r²SCAN run on Si vacancy with added 2 H near the interface of nitrided SiO2 on 4H-SiC(11-20), interface 1, 2.2 Å inside the 4H-SiC (remark: one site in one model; one charge is only metastable; a broken-symmetry spin state; the same calculation in HSE06 missed its lab check) finished: transition level above valence band of 4H-SiC (+1/0) = -0.05 eV